Calculated properties

DFT-r2SCAN run on polar orthorhombic (Pca21) HfO2 with Y on 12.5% of the cation sites and Nb on 12.5% of the cation sites, stress-free, one quasi-random Hf24Y4Nb4O64 cell, single domain, axis 1 the long one and 3 along the polarization as counted from fluorite (remark: not checked against measurements) finished: 33 component of the piezoelectric stress tensor e = -1.58 C/m2, 31 component of the piezoelectric stress tensor e = -2.49 C/m2, 32 component of the piezoelectric stress tensor e = -1.79 C/m2, 15 component of the piezoelectric stress tensor e = -0.40 C/m2, 24 component of the piezoelectric stress tensor e = 0.75 C/m2
DFT (LDA) run on wurtzite AlN with 16.7% La on the cation sublattice, (0001) film, εxx = εyy = +3%, single SQS cell (Al40La8N48), single ferroelectric domain (remark: not checked against measurements) finished: 33 component of the piezoelectric stress tensor e = 1.94 C/m2, 31 component of the piezoelectric stress tensor e = -0.53 C/m2, 15 component of the piezoelectric stress tensor e = -0.42 C/m2, e31,eff of a substrate-clamped thin film = -1.33 C/m2
DFT-PBEsol run on wurtzite AlN with Lu on 16.7% of the cation sites, stress-free, one quasi-random Al40Lu8N48 cell, single domain (remark: not checked against measurements) finished: 33 component of the piezoelectric stress tensor e = 1.93 C/m2, 31 component of the piezoelectric stress tensor e = -0.72 C/m2, 15 component of the piezoelectric stress tensor e = -0.33 C/m2, e31,eff of a substrate-clamped thin film = -1.59 C/m2
DFT (LDA) run on wurtzite AlN alloyed with Ca and Zr at 16.7% and 16.7% of the cation sites, respectively, (0001) film, εxx = εyy = 0%, single SQS cell (Al32Ca8Zr8N48), single ferroelectric domain (remark: not checked against measurements) finished: 33 component of the piezoelectric stress tensor e = 2.08 C/m2, 31 component of the piezoelectric stress tensor e = -0.78 C/m2, 15 component of the piezoelectric stress tensor e = -0.36 C/m2, e31,eff of a substrate-clamped thin film = -2.02 C/m2
DFT (LDA) run on wurtzite Al0.75Sc0.25N with Zn on 8.33% of the cation sites and Hf on 8.33% of the cation sites, stress-free, one quasi-random Al28Sc12Hf4Zn4N48 cell, single domain (remark: not checked against measurements) finished: 33 component of the piezoelectric stress tensor e = 2.94 C/m2, 31 component of the piezoelectric stress tensor e = -0.79 C/m2, 15 component of the piezoelectric stress tensor e = -0.29 C/m2, e31,eff of a substrate-clamped thin film = -3.02 C/m2
r2SCAN+rVV10 run on wurtzite ZnO with 41.7% Cd on the cation sublattice, cell and ions relaxed to zero stress, one Zn28Cd20O48 SQS cell, single ferroelectric domain (remark: not checked against measurements; the gap is narrow, which makes responses unsure) finished: 33 component of the piezoelectric stress tensor e = 1.49 C/m2, 31 component of the piezoelectric stress tensor e = -0.67 C/m2, 15 component of the piezoelectric stress tensor e = -0.56 C/m2, e31,eff of a substrate-clamped thin film = -1.66 C/m2
DFT-r2SCAN run on wurtzite GaN with B on 4.17% of the cation sites, (0001) film at +3% biaxial strain, one quasi-random Ga46B2N48 cell, single domain (remark: not checked against measurements) finished: 33 component of the piezoelectric stress tensor e = 1.06 C/m2, 31 component of the piezoelectric stress tensor e = -0.10 C/m2, 15 component of the piezoelectric stress tensor e = -0.05 C/m2, e31,eff of a substrate-clamped thin film = -0.36 C/m2
DFT (LDA) run on beryllium-doped ZrO2 in the polar Pca2_1 phase, Be on 3.12% of cation sites with compensating V_O on 1.56% of O sites, stress-free, one Zr31BeO63 SQS, monodomain, 1 = long axis, 3 = polarization direction with fluorite as the nonpolar reference (remark: not checked against measurements) finished: 33 component of the piezoelectric stress tensor e = -2.90 C/m2, 31 component of the piezoelectric stress tensor e = -0.71 C/m2, 32 component of the piezoelectric stress tensor e = -2.36 C/m2, 15 component of the piezoelectric stress tensor e = 0.30 C/m2, 24 component of the piezoelectric stress tensor e = 0.89 C/m2
DFT-PBEsol run on polar orthorhombic (Pca21) HfO2 with Nb on 3.12% of the cation sites and N on 1.56% of the anion sites, stress-free, one quasi-random Hf31NbO63N cell, single domain, axis 1 the long one and 3 along the polarization as counted from fluorite (remark: not checked against measurements) finished: 33 component of the piezoelectric stress tensor e = -1.31 C/m2, 31 component of the piezoelectric stress tensor e = -1.68 C/m2, 32 component of the piezoelectric stress tensor e = -1.49 C/m2, 15 component of the piezoelectric stress tensor e = -0.27 C/m2, 24 component of the piezoelectric stress tensor e = 0.73 C/m2
DFT-r2SCAN run on wurtzite AlN with Sc on 33.3% of the cation sites, stress-free, one quasi-random Al32Sc16N48 cell, single domain finished: 33 component of the piezoelectric stress tensor e = 2.41 C/m2, 31 component of the piezoelectric stress tensor e = -0.72 C/m2, 15 component of the piezoelectric stress tensor e = -0.23 C/m2, e31,eff of a substrate-clamped thin film = -2.20 C/m2
DFT-PBEsol run on wurtzite AlN with 8.33% Gd on the cation sublattice, (0001) film, εxx = εyy = +1%, single SQS cell (Al44Gd4N48), single ferroelectric domain (remark: not checked against measurements) finished: 33 component of the piezoelectric stress tensor e = 1.93 C/m2, 31 component of the piezoelectric stress tensor e = -0.63 C/m2, 15 component of the piezoelectric stress tensor e = -0.29 C/m2, e31,eff of a substrate-clamped thin film = -1.38 C/m2
r2SCAN+rVV10 run on wurtzite Al0.75Sc0.25N with 4.17% of the anions replaced by As, cell and ions relaxed to zero stress, one Al36Sc12N46As2 SQS cell, single ferroelectric domain (remark: not checked against measurements) finished: 33 component of the piezoelectric stress tensor e = 1.98 C/m2, 31 component of the piezoelectric stress tensor e = -0.61 C/m2, 15 component of the piezoelectric stress tensor e = -0.25 C/m2, e31,eff of a substrate-clamped thin film = -1.48 C/m2
r2SCAN+rVV10 run on wurtzite GaN with Mg on 8.33% of the cation sites and Zr on 8.33% of the cation sites, (0001) film at 0% biaxial strain, one quasi-random Ga40Mg4Zr4N48 cell, single domain (remark: not checked against measurements) finished: 33 component of the piezoelectric stress tensor e = 1.25 C/m2, 31 component of the piezoelectric stress tensor e = -0.50 C/m2, 15 component of the piezoelectric stress tensor e = -0.31 C/m2, e31,eff of a substrate-clamped thin film = -0.92 C/m2
DFT-HSE06 run on polar orthorhombic (Pca21) ZrO2 with Sb on 12.5% of the cation sites and compensating vacancies on 3.12% of the O sites, stress-free, one quasi-random Zr28Sb4O62 cell, single domain, axis 1 the long one and 3 along the polarization as counted from fluorite (remark: not checked against measurements; functionals disagree widely) finished: 33 component of the piezoelectric stress tensor e = -3.79 C/m2
DFT (LDA) run on strontium-doped Hf0.5Zr0.5O2 in the polar Pca2_1 phase, Sr on 3.12% of cation sites with compensating V_O on 1.56% of O sites, coherently strained (111) film, 0% biaxial, disorder represented by one Zr16Hf15SrO63 quasirandom cell, single ferroelectric domain, 1-axis long, 3-axis parallel to the fluorite-referenced polarization (remark: not checked against measurements) finished: 33 component of the piezoelectric stress tensor e = -1.61 C/m2, 31 component of the piezoelectric stress tensor e = -1.04 C/m2, 32 component of the piezoelectric stress tensor e = -1.60 C/m2, 15 component of the piezoelectric stress tensor e = -0.15 C/m2, 24 component of the piezoelectric stress tensor e = 0.68 C/m2
DFT (LDA) run on wurtzite GaN with 33.3% Yb on the cation sublattice, cell and ions relaxed to zero stress, one Ga32Yb16N48 SQS cell, single ferroelectric domain (remark: not checked against measurements) finished: 33 component of the piezoelectric stress tensor e = 1.91 C/m2, 31 component of the piezoelectric stress tensor e = -0.62 C/m2, 15 component of the piezoelectric stress tensor e = -0.32 C/m2, e31,eff of a substrate-clamped thin film = -1.71 C/m2
r2SCAN+rVV10 run on polar orthorhombic (Pca21) ZrO2, (101) film with εxx = εyy = -1% in the film plane, monodomain, index 1 for the long axis, index 3 for the polarization direction relative to fluorite (remark: not checked against measurements) finished: 33 component of the piezoelectric stress tensor e = -1.81 C/m2, 31 component of the piezoelectric stress tensor e = -1.54 C/m2, 32 component of the piezoelectric stress tensor e = -2.09 C/m2, 15 component of the piezoelectric stress tensor e = -0.24 C/m2, 24 component of the piezoelectric stress tensor e = 0.71 C/m2
DFT-PBEsol run on yttrium-doped HfO2 in the polar Pca2_1 phase, Y on 6.25% of cation sites with compensating V_O on 1.56% of O sites, stress-free, one Hf30Y2O63 SQS, monodomain, 1 = long axis, 3 = polarization direction with fluorite as the nonpolar reference (remark: not checked against measurements) finished: 33 component of the piezoelectric stress tensor e = -1.26 C/m2, 31 component of the piezoelectric stress tensor e = -1.31 C/m2, 32 component of the piezoelectric stress tensor e = -1.33 C/m2, 15 component of the piezoelectric stress tensor e = -0.19 C/m2, 24 component of the piezoelectric stress tensor e = 0.65 C/m2
DFT-HSE06 run on Ce-doped o-HfO2 (Pca2₁) at 6.25% of the cation sites, with the dopants layered in successive adjacent cation planes perpendicular to b, cell and ions relaxed to zero stress, Hf30Ce2O64 cell, single-domain state, 1 along the long axis, 3 along P measured from the fluorite phase (remark: not checked against measurements) finished: 33 component of the piezoelectric stress tensor e = -1.43 C/m2, 31 component of the piezoelectric stress tensor e = -1.87 C/m2, 32 component of the piezoelectric stress tensor e = -1.46 C/m2, 15 component of the piezoelectric stress tensor e = -0.29 C/m2, 24 component of the piezoelectric stress tensor e = 0.53 C/m2
DFT-r2SCAN run on wurtzite Al0.67Sc0.33N with 16.7% Ga on the cation sublattice, (0001) film, εxx = εyy = +3%, single SQS cell (Al24Sc16Ga8N48), single ferroelectric domain (remark: not checked against measurements) finished: 33 component of the piezoelectric stress tensor e = 3.29 C/m2, 31 component of the piezoelectric stress tensor e = -0.57 C/m2, 15 component of the piezoelectric stress tensor e = -0.06 C/m2, e31,eff of a substrate-clamped thin film = -3.07 C/m2
r2SCAN+rVV10 run on wurtzite Al0.67Sc0.33N with Ca on 8.33% of the cation sites and O on 8.33% of the anion sites, stress-free, one quasi-random Al28Sc16Ca4N44O4 cell, single domain (remark: not checked against measurements) finished: 33 component of the piezoelectric stress tensor e = 2.39 C/m2, 31 component of the piezoelectric stress tensor e = -0.72 C/m2, 15 component of the piezoelectric stress tensor e = -0.32 C/m2, e31,eff of a substrate-clamped thin film = -2.28 C/m2
DFT-r2SCAN run on wurtzite AlN alloyed with Zn and Zr at 8.33% and 8.33% of the cation sites, respectively, (0001) film, εxx = εyy = -1%, single SQS cell (Al40Zn4Zr4N48), single ferroelectric domain (remark: not checked against measurements) finished: 33 component of the piezoelectric stress tensor e = 1.51 C/m2, 31 component of the piezoelectric stress tensor e = -0.70 C/m2, 15 component of the piezoelectric stress tensor e = -0.39 C/m2, e31,eff of a substrate-clamped thin film = -1.21 C/m2
DFT (LDA) run on magnesium-doped ZrO2 in the polar Pca2_1 phase, Mg on 3.12% of cation sites with compensating V_O on 1.56% of O sites, coherently strained (001) film, +3% biaxial, disorder represented by one Zr31MgO63 quasirandom cell, single ferroelectric domain, 1-axis long, 3-axis parallel to the fluorite-referenced polarization (remark: not checked against measurements) finished: 33 component of the piezoelectric stress tensor e = -2.41 C/m2, 31 component of the piezoelectric stress tensor e = -2.80 C/m2, 32 component of the piezoelectric stress tensor e = -2.12 C/m2, 15 component of the piezoelectric stress tensor e = -0.56 C/m2, 24 component of the piezoelectric stress tensor e = 0.52 C/m2
DFT-r2SCAN run on wurtzite GaN with 8.33% Sc on the cation sublattice, (0001) film, εxx = εyy = -2%, single SQS cell (Ga44Sc4N48), single ferroelectric domain (remark: not checked against measurements) finished: 33 component of the piezoelectric stress tensor e = 0.60 C/m2, 31 component of the piezoelectric stress tensor e = -0.60 C/m2, 15 component of the piezoelectric stress tensor e = -0.39 C/m2, e31,eff of a substrate-clamped thin film = -0.77 C/m2
r2SCAN+rVV10 run on wurtzite Al0.75Sc0.25N alloyed with Zn and Si at 2.08% and 2.08% of the cation sites, respectively, cell and ions relaxed to zero stress, one Al34Sc12SiZnN48 SQS cell, single ferroelectric domain (remark: not checked against measurements) finished: 33 component of the piezoelectric stress tensor e = 2.14 C/m2, 31 component of the piezoelectric stress tensor e = -0.70 C/m2, 15 component of the piezoelectric stress tensor e = -0.29 C/m2, e31,eff of a substrate-clamped thin film = -1.78 C/m2
DFT-r2SCAN run on polar orthorhombic (Pca21) Hf0.5Zr0.5O2 with Dy on 18.8% of the cation sites and compensating vacancies on 4.69% of the O sites, stress-free, one quasi-random Hf13Zr13Dy6O61 cell, single domain, axis 1 the long one and 3 along the polarization as counted from fluorite (remark: not checked against measurements; the polar phase is strongly distorted; a more distorted form of the stress-free polar phase is lower; functionals disagree widely) finished: 33 component of the piezoelectric stress tensor e = -0.31 C/m2
DFT (LDA) run on wurtzite AlN alloyed with Mg and Si at 8.33% and 8.33% of the cation sites, respectively, (0001) film, εxx = εyy = -2%, single SQS cell (Al40Mg4Si4N48), single ferroelectric domain (remark: not checked against measurements) finished: 33 component of the piezoelectric stress tensor e = 1.27 C/m2, 31 component of the piezoelectric stress tensor e = -0.77 C/m2, 15 component of the piezoelectric stress tensor e = -0.51 C/m2, e31,eff of a substrate-clamped thin film = -1.12 C/m2
DFT-PBEsol run on wurtzite GaN alloyed with Ca and Hf at 16.7% and 16.7% of the cation sites, respectively, (0001) film, εxx = εyy = -2%, single SQS cell (Ga32Ca8Hf8N48), single ferroelectric domain (remark: not checked against measurements) finished: 33 component of the piezoelectric stress tensor e = 0.84 C/m2, 31 component of the piezoelectric stress tensor e = -0.67 C/m2, 15 component of the piezoelectric stress tensor e = -0.44 C/m2, e31,eff of a substrate-clamped thin film = -1.05 C/m2
DFT-r2SCAN run on wurtzite GaN:Ti with 18.8% cation-site substitution and 6.25% of cation sites vacant for charge compensation, cell and ions relaxed to zero stress, one Ga36Ti9N48 SQS cell, single ferroelectric domain (remark: not checked against measurements) finished: 33 component of the piezoelectric stress tensor e = 1.00 C/m2, 31 component of the piezoelectric stress tensor e = -0.28 C/m2, 15 component of the piezoelectric stress tensor e = -0.15 C/m2, e31,eff of a substrate-clamped thin film = -0.61 C/m2
DFT-r2SCAN run on polar orthorhombic (Pca21) Hf0.5Zr0.5O2 with Sr on 6.25% of the cation sites and compensating vacancies on 3.12% of the O sites, (111) film at 0% biaxial strain, one quasi-random Hf15Zr15Sr2O62 cell, single domain, axis 1 the long one and 3 along the polarization as counted from fluorite (remark: not checked against measurements) finished: 33 component of the piezoelectric stress tensor e = -1.27 C/m2, 31 component of the piezoelectric stress tensor e = -1.40 C/m2, 32 component of the piezoelectric stress tensor e = -1.82 C/m2, 15 component of the piezoelectric stress tensor e = -0.37 C/m2, 24 component of the piezoelectric stress tensor e = 0.52 C/m2
DFT (LDA) run on wurtzite GaN with 41.7% Gd on the cation sublattice, cell and ions relaxed to zero stress, one Ga28Gd20N48 SQS cell, single ferroelectric domain (remark: not checked against measurements) finished: 33 component of the piezoelectric stress tensor e = 1.74 C/m2, 31 component of the piezoelectric stress tensor e = -0.64 C/m2, 15 component of the piezoelectric stress tensor e = -0.39 C/m2, e31,eff of a substrate-clamped thin film = -1.68 C/m2
r2SCAN+rVV10 run on polar orthorhombic (Pca21) HfO2 with Mg on 6.25% of the cation sites and Ta on 12.5% of the cation sites, stress-free, one quasi-random Hf26Ta4Mg2O64 cell, single domain, axis 1 the long one and 3 along the polarization as counted from fluorite (remark: not checked against measurements) finished: 33 component of the piezoelectric stress tensor e = -1.47 C/m2, 31 component of the piezoelectric stress tensor e = -2.02 C/m2, 32 component of the piezoelectric stress tensor e = -1.55 C/m2, 15 component of the piezoelectric stress tensor e = -0.28 C/m2, 24 component of the piezoelectric stress tensor e = 0.61 C/m2